First-principles data

According to r2SCAN, Cu6SeS5 (space group Cm) (-2.4% biaxial strain in the (010) plane) has a density of states within about 0.4 eV of the Fermi level of 0.351 states/eV per atom and a mean in-plane stress, positive in tension of -3.432 GPa.
According to r²SCAN+rVV10, Mg1 S6 Se2 Zn7 (space group P3m1) (-3% biaxial strain in the (0001) plane) has a hole mass (harmonic mean over directions) of 0.432 m_e.
At the PBEsol level, a two-dimensional structure of Lu1 Nb1 Se4 (-0.75% uniaxial strain in its plane, at right angles to a shortest lattice vector) shows a density of states within about 0.2 eV of the Fermi level of 0.156 states/eV per atom, an energy relative to the unstrained cell of 0.388 meV/atom and a uniaxial stress, positive in tension of -0.441 N/m.
According to PET-OMAD-S (machine-learned potential), NbAl5 (space group P6322) has a formation energy of -0.23 eV per atom.
At the SevenNet-l3i5 (machine-learned potential) level, O6 Sc3 Ti1 (space group P-62m) shows a bulk modulus of 110 GPa.
At the PBE level, BAl2N3 (space group P3m1) shows a density of 3.233 g/cm³, a mean distance to the nearest neighbour of 1.730 Å, a lattice constant a of 2.959 Å, a lattice constant c of 7.233 Å and a mean distance from the B site to its 4 nearest neighbours of 1.723 Å.
According to r²SCANh, Cd1 Cu1 O7 V2 (space group C2) (remark: doubtful: the step to a band edge, which was taken from another method's bands, may not hold here) has a calculated band gap of 2.07 eV.
At the PBE level, Co1 Mo1 Ru1 Ti3 (space group P4mm) shows a calculated band gap of 0.00 eV.
According to PBEsol, Ge3 Si1 (space group R3m) (+1.2% shear strain between [0001] and [11-20]) has a lowest optical phonon at the zone centre (negative if imaginary) of 64.56 cm⁻¹.
According to PBEsol, In1 N4 Sc1 Y2 (space group Cm) has a formation energy of -1.35 eV per atom.
At the SevenNet-l3i5 (machine-learned potential) level, Fe7 Ru1 (space group Im-3m) shows a lowest optical phonon at the zone centre (negative if imaginary) of 19.84 cm⁻¹.
According to PBE, Co1 Cu1 (space group P-6m2) (remark: doubtful: it includes the strain energy of another functional's geometry) has a formation energy of 0.18 eV per atom.
At the PBE+U level, Ga1 Mn6 O8 (space group R-3m) shows a net magnetic moment of 1.79 μB per atom.
At the MACE-MPA-0 (machine-learned potential) level, Sr2AlNbO6 (space group P4/mmm) (remark: without LO-TO splitting) shows a highest zone-center phonon frequency of 695 cm⁻¹.
At the r2SCAN level, Li2 Nb1 O6 Ta1 (space group Pmm2) (remark: doubtful) shows a hole mass (harmonic mean over directions) of 1.558 m_e.
According to PBEsol, cubic perovskite LaAlO3 (remark: without LO-TO splitting) has a highest zone-center phonon frequency of 680 cm⁻¹.
At the PBE level, Al2 Hf1 O6 Sr1 (space group P4/mmm) shows a mean electron effective mass of 0.58 electron masses.
According to PBE, a two-dimensional structure of Ga1 Li1 S1 Se1 has a density of states within about 0.2 eV of the Fermi level of 1.331 states/eV per atom.
Experimentally, unstrained Si3N4 (amorphous) has a band gap of 5.0 eV (298 K). According to PBE, willemite-II Si3N4 (space group I-43d) (+1% biaxial strain in the (001) plane) has a calculated band gap of 3.98 eV.
At the revPBE level, Ni3Te2 (space group P21/m) (+0.5% biaxial strain in the (001) plane) shows a density of states within about 0.2 eV of the Fermi level of 0.998 states/eV per atom, an energy relative to the unstrained cell of 0.356 meV/atom and a mean in-plane stress, positive in tension of 0.633 GPa.
According to PET-OMAD-S (machine-learned potential), As3 In5 P2 (space group R3m) (+1.5% biaxial strain in the (11-20) plane) has an energy relative to the unstrained cell of 4.089 meV/atom and a mean in-plane stress, positive in tension of 1.607 GPa.
At the PBEsol level, Sn4S5Se3 (space group Cm) (-0.8% uniaxial strain along [100]) shows a lattice constant a of 12.66 Å, a lattice constant b of 7.572 Å, a lattice constant c of 7.373 Å, a density of 4.972 g/cm³, a mean distance to the nearest neighbour of 2.605 Å and a shortest distance from Sn to its first shell of neighbours of 2.572 Å.
At the CHGNet 0.3.0 (machine-learned potential) level, Cd4 S1 Se3 (space group P-43m) (+0.5% biaxial strain in the (001) plane) shows a volume of 29.0 Å³ per atom.
At the PBE level, Ni2AuSn (space group Fm-3m) shows a lattice constant a of 6.207 Å, a density of 12.03 g/cm³ and a mean distance to the nearest neighbour of 2.688 Å.
According to Stillinger-Weber (force field), a two-dimensional structure of Mo1 Se2 (+2.4% uniaxial strain in its plane, at right angles to a shortest lattice vector, other dimensions held) has an energy relative to the unstrained cell of 6.035 meV/atom and a uniaxial stress, positive in tension of 2.505 N/m.
At the PBEsol level, In1 K1 P2 S7 (space group C2) (-2.25% biaxial strain in the (001) plane) shows a calculated band gap of 1.90 eV.
At the LDA level, ScNbSb2Cl2 (space group P-6m2) (on the lattice of ScNbAs2Cl2) shows a density of states within about 0.2 eV of the Fermi level of 0.656 states/eV per atom.
At the TPSS level, Al1 As1 B1 N1 (space group Pmm2) (at 4 GPa) shows a density of states within about 0.2 eV of the Fermi level of 0.193 states/eV per atom and a mean Fermi velocity of 8.505 10⁵ m/s.
According to PBEsol, Pb2 S1 Se2 Sn2 Te1 (space group P4/mmm) (-0.75% biaxial strain in the (100) plane) has an energy relative to the unstrained cell of 0.988 meV/atom and a mean in-plane stress, positive in tension of -0.763 GPa.
According to EAM (force field), Ag1 Fe6 Ni1 (space group P-6m2) has a lowest optical phonon at the zone centre (negative if imaginary) of 81.89 cm⁻¹.
At the PBEsol level, BaNbAg2Sb4 (space group P4mm) shows a density of states within about 0.2 eV of the Fermi level of 0.400 states/eV per atom.
At the r²SCAN+D3(BJ) level, I1 In1 (space group Cmcm) (+1.6% uniaxial strain along [010], other dimensions held) shows a mean electron effective mass of 0.26 electron masses.